First-principles data

intermetallic Li3Mn2Sn2 (Cmmm)
functional: DFT (r2SCAN)
crystal density: 2.87 g/cm^3
energy above the lowest-energy combination of other phases: 537 meV per atom
cohesive energy of the solid: 2.28 eV atom⁻¹
D(E_F): 0.50 per eV per atom

BaFeO3 (barium iron oxide) (R3m)
functional: r2SCAN+U
calculated smallest direct gap: 0.95 eV

NiMnS2 (R-3m)
functional: DFT (r2SCAN)
calculated smallest direct gap: 1.12 eV

Sc4HgF2 (scandium mercury fluoride) (P-3m1)
functional: DFT (r2SCAN)
mean atomic volume: 19.6 Å³ per atom

RaCrSe3 (radium chromium selenide) (Pnma)
functional: DFT (PBEsol)
mean atomic volume: 24.4 Å³ per atom

Pb2PtI6 (P21/c)
functional: hybrid DFT (HSE06)
calculated smallest direct gap: 2.47 eV

MnVBr6 (manganese vanadium bromide) (C2)
functional: r2SCAN+U+rVV10
remark: the magnetic order is undecided
largest atom-resolved magnetic moment: 4.08 Bohr magnetons
spontaneous magnetization: 0.31 T
energy advantage of parallel spin alignment over the best alternative arrangement: 2.3 meV per magnetic atom

ScAsO4 (scandium arsenate) (P4/nbm)
functional: DFT (r2SCAN)
enthalpy of formation: -2.41 eV atom⁻¹